Simulation summary

amorphous 2:1:2 indium-gallium-zinc oxide, Zn atom (bonded to 3 O and 1 H; to 4 O without the defect; 1.77 Å from the defect) at an O vacancy holding one H (charge +1; as H on metal; the missing O was bonded to 1 In, 1 Ga and 1 Zn; nearest metals Ga at 1.9 Å, Zn at 2.2 Å, Zn at 2.7 Å, In at 3.0 Å and Ga at 3.7 Å) by LAK on r2SCAN geometries (remark: such values missed their lab check; a learned potential made the glass; the sign means little, as η is near 1) -> ⁶⁷Zn quadrupole coupling constant (C_Q) 21.8 MHz
OH-terminated anatase TiO2(001) (4.7 terminal OH nm⁻²), Cl atom (bonded to 2 F, and to O of the surface) of intact adsorbed ClF3, at a coverage of 0.78/nm² by r2SCAN on r2SCAN+rVV10 geometries (remark: the real surface's full reconstruction is left out; partly dissociated, with a bond stretched by over 18%; less sure, as electrons probably drifted into a level that the hole pulls down) -> Bader charge on core-ionised Cl, counting the hole's positive charge 1.04 e, adsorbate Bader electron gain in the core-hole state (overstates charge transfer) 0.80
ZnEt2 adsorbed on GaN(0001), with three Cl for every four top Ga atoms, molecular adsorption, coverage 0.95 nm⁻² by r2SCAN+rVV10 (remark: the slab has an unscreened polarization field) -> closest nonbonded contact between adsorbate Zn and surface Cl 3.25 angstrom
quartz (SiO2) [P3_221, trigonal], Sn-S pair (SnSi–SO), charge +3, spin 1/2, about C1 symmetry, nucleus: O with 2 Si at 1.61 to 1.62 Å, 2.97 Å from the atom with the most spin by HSE06 -> ¹⁷O isotropic hyperfine coupling constant -11.5 MHz, anisotropic ¹⁷O hyperfine coupling constant b (A∥ = a + 2b) -3.73 MHz, CQ(¹⁷O) -5.37 MHz, quadrupole asymmetry parameter 0.13, site spin magnetisation (Voronoi-cell integration) 0.027 electrons, site-projected net spin of s character (PAW sphere) 0.001 electrons
hexagonal La2O3, C dopant on a La site (CLa), μ_tot(q = -3) = 2 μB, μ_tot(q = -4) = 1 μB by HSE06 (remark: the same atoms are lower as another defect; the host also self-traps holes; such energies were too low in their lab check) -> vertical emission energy for radiative hole capture at charge state -4 3.23 eV
O2/H:4H-SiC(000-1), with each top-layer C bonded to a single H, coverage 1.02 per nm², reacted: O2H (with H from the surface, on C) by rev-vdW-DF2//r2SCAN+rVV10 (remark: not checked against measurements; other products may be lower) -> reactive chemisorption energy, gas-phase reference (negative = exothermic) -0.49 eV
reaction Al(CH3CH(CH2)CH3)2(dmap)* → Al(CH3CH(CH2)CH3)(dmap)* + CH3CH(CH2)CH3* on Al-terminated NiAl(100), dmap: 1-dimethylamino-2-propoxide by harmonic transition-state theory on optB88-vdW//rev-vdW-DF2 (remark: the same calculation in rev-vdW-DF2 missed its lab check on barriers) -> log10 of the forward rate constant in s⁻¹ at 200 °C 7.3, log10 of the forward rate constant in s⁻¹ at 300 °C 8.2, log10 of the forward rate constant in s⁻¹ at 400 °C 8.8, log10 kb (s⁻¹ per site, unit coverages) at 300 °C 2.7, log10 of the probability of reaction per surface impingement from the gas at 300 °C 0.0
tetragonal CuAl2 [I4/mcm, tetragonal], Ti_Al-N_i pair, θ phase, supercell of 96 sites, pair separation 3.99 Å, no common host neighbour, N coordinated by 4 Al by r2SCAN (remark: not checked against measurements) -> binding energy (positive for attraction) -0.291 eV
lone Ge ad-atom directly on AlN(10-10), with no layer in between by transition-state theory on HSE06//r2SCAN+rVV10 with r2SCAN+rVV10's prefactor (remark: the same calculation in r2SCAN+rVV10 missed its lab check on barriers; assumes that the spin changes freely along the path) -> hopping rate per path in the second easiest direction at 25 °C 3.7e-15 s⁻¹, hopping rate per path in the second easiest direction at 100 °C 1.2e-09 s⁻¹, hopping rate per path in the second easiest direction at 250 °C 0.0023 s⁻¹, hopping rate per path in the second easiest direction at 400 °C 7.1 s⁻¹
gaseous SiH2(OSiH3), name: dihydrido(siloxo)silicon by binary-encounter-Bethe (BEB) theory on G0W0 levels//ωB97X-D3(BJ) (remark: not checked against measurements) -> peak position of the electron-impact ionization cross section 68 eV
ZnTe (space group F-43m) doped with As to 1.1×10²¹ cm⁻³ (6.25% substitution of Te), periodic impurity array (q = 0), undoped r2SCAN+rVV10 latt. params., w/o SOC by r2SCAN (remark: the same calculation in HSE06 missed its lab check) -> shift of the absorption edge to higher energy 0.338 eV, hole conductivity effective mass 0.544 m0, unscreened Drude plasma energy 1.68 eV
amorphous 2:1:3 indium-gallium-zinc oxide, O atom (bonded to 2 In and 1 Ga; 2.63 Å from the defect) at an O vacancy holding one H (charge +1; as H on metal; the missing O was bonded to 3 In and 1 Zn; nearest metals In at 2.0 Å, Zn at 2.3 Å, In at 2.4 Å, In at 2.5 Å and Zn at 2.8 Å) by HSE06 on r2SCAN geometries (remark: such values missed their lab check; a learned potential made the glass) -> ¹⁷O quadrupolar coupling constant C_Q 4.71 MHz
amorphous 1:3:6 indium-gallium-zinc oxide, O atom (neighbours Zn at 1.95 Å (which has 4 O), Zn at 1.96 Å (4 O), Zn at 2.01 Å (4 O), Zn at 2.11 Å (4 O); 2.0 Å from the defect) at an O vacancy (charge +2; the missing O was bonded to 1 Ga and 3 Zn; nearest metals Zn at 2.0 Å, Zn at 2.1 Å, Zn at 2.1 Å, Ga at 2.5 Å and Zn at 3.2 Å) by HSE06 ΔSCF on r2SCAN geometries (remark: not checked against measurements; a learned potential made the glass; without the cell's charged background, about 0.2 eV higher per unit of positive charge) -> O 1s chemical shift in binding energy, referenced to the average of all O sites in the defect-free film 0.19 eV
splitting of surface-bound CH3CH2I into surface-bound CH2CH2I and H on the rhodium (111) surface already carrying 1.9 cyclopentadienyl ligands per square nanometer, A = 1.57 nm² by rev-vdW-DF2 (remark: this method missed its lab check on clean surfaces' barriers; only an estimate, as no saddle converged; further bonds break past the saddle) -> activation energy from the adsorbed reactant 0.77 eV
PtAl2 [Fm-3m], Fe migration by the vacancy mechanism, on Al's site, paired with a vacancy of Al, rich limits set by the pure elements or spontaneous vacancies, ignoring other compounds by PBEsol on r2SCAN geometries (remark: the same calculation in r2SCAN missed its lab check; diffusion in real samples may be far faster) -> activation energy of diffusion with equilibrium vacancies, Pt-rich 2.15 eV, activation energy of diffusion with equilibrium vacancies, Al-rich 3.45 eV
initially bare Mo(100), then modified (added Cl: 2.5 per nm²), recoil ejection of MoCl from the surface, kick along the outward normal to the group MoCl as a whole with ligands that it shared with its neighbours, which has 9 Mo-Mo and 1 Cl-Mo bonds to the surface and whose Mo lies 2.12 Å below the highest atom, 0.79 nm² cell at 0 K by r2SCAN molecular dynamics (remark: this method missed its lab check on differences between elements' cohesive energies; the threshold for a recoil of one of its atoms alone could be quite different) -> threshold recoil energy Eth 7.78 eV, ratio of the threshold recoil energy Tth to the fixed-atom removal energy E_rem 1.04